DFT results

Crystal & System & Functional & Remark & Result \\
\hline
amorphous InGaZnO4 with 6.9 OH per nm² & Cl atom (in Cl4Ta; bonded to Ta, and to In of the surface) of reacted TaCl5 (split into Cl4Ta (on In and O) and Cl (on Ga)), coverage 0.86 per nm² & HSE06 ΔSCF on r2SCAN+rVV10 geometries & its lab check passed, but had no case like this; one small patch, and a learned potential made the glass; the surface is metastable, as it has a lower form; other products may be lower & Cl 2p3/2 XPS peak position on a binding-energy scale zeroed at the adsorbate-free surface's vacuum level and calibrated with one measured line 203.46 eV \\
slab model of the orthorhombic Pca21 Hf$_{0.5}$Zr$_{0.5}$O$_{2}$ (011) surface (free-standing, 8 cation layers) & spontaneous polarization along c, Hf/Zr/Hf/Zr plane sequence, 2 OH⁻/37 Å² added to the + face, 2 H⁺/37 Å² to the − face & PBEsol on r2SCAN+rVV10 geometries & not checked against measurements & polymorph energy of the bulk from which the slab was cut, measured from the monoclinic (P21/c) bulk 55.2 meV per cation \\